Calculated properties

When an In atom (bonded to 6 O; 3.02 Å from the defect) at an O vacancy holding two H (charge +2; as one H on metal and a hydroxyl; the missing O was bonded to 2 Ga and 1 Zn; nearest metals Ga at 1.9 Å, Ga at 1.9 Å, Zn at 2.6 Å, In at 3.6 Å and Ga at 3.8 Å) in amorphous InGaZnO4 with a low mass density of 5.24 g cm⁻³ is calculated with r2SCAN (remark: not checked against measurements; a learned potential made the glass; without the cell's charged background, about 0.2 eV higher per unit of positive charge; with the core hole its sign may differ), the In 1s binding energy shift in the initial-state approximation, relative to the In mean in the pristine film is -0.42 eV and the initial-state indium 1s core-electron binding energy minus that of the same atom without the defect is -0.21 eV.